Calculated properties

| Formula | Case | Theory | Remark | Result |
|---|---|---|---|---|
| β-Si<sub>3</sub>N<sub>4</sub>(0001) functionalized with 6.0 NH<sub>2</sub> and 6.0 NH per square nanometer | reaction N-H* + SnMe(NMe2)3 → N-SnMe(NMe2)2* + HNMe2 (first ligand exchange), 1.50 nm² supercell | r2SCAN+rVV10 | charges from the smooth valence density | net Bader charge of the reacting H at the TS 0.49 e; net Bader charge of the reacting Sn at the TS 2.00 e |
| hydroxylated α-Al<sub>2</sub>O<sub>3</sub>(0001), with 15.3 bridging OH per nm² | reaction O-H* + InEt3 → O-InEt2* + C2H6 (first ligand exchange), 1.37 nm² supercell | r2SCAN+rVV10 | charges from the smooth valence density | net Bader charge of the reacting H at the TS 0.38 e; net Bader charge of the reacting In at the TS 1.43 e; net Bader charge of the reacting C at the TS -0.28 e |
| hexagonal La<sub>2</sub>O<sub>3</sub>(0001) surface, bare | etch step *OH + *OH → *O + H2O(g) (H2O forming from OH and a neighbouring OH; once the site has reacted with 2 HF), 1.20 nm² surface cell | r2SCAN+rVV10 | other bonds change too; the saddle covers only a later part of the step; charges from the smooth valence density | Bader charge on the reacting H in the TS 0.63 e |
| hydroxylated wurtzite ZnO(10-10), with 3.0 terminal OH, 3.0 bridging OH and 3.0 H2O per nm² | reaction O-H* + Hf(NMe2)4 → O-Hf(NMe2)3* + HNMe2 (first ligand exchange), 1.34 nm² cell | r2SCAN+rVV10 | - | Bader charge on the reacting H atom in the transition state 0.58 e; Bader charge on the reacting Hf atom in the transition state 2.49 e; Bader charge on the reacting N atom in the transition state -1.24 e |
| TiN(111), with a full layer of NH in the places of the next N | reaction N-H* + SiH(NMe2)3 → N-SiH(NMe2)2* + HNMe2 (first ligand exchange), 0.93 nm² cell | r2SCAN+rVV10 | - | Bader charge on the reacting H atom in the transition state 0.50 e; Bader charge on the reacting Si atom in the transition state 3.03 e |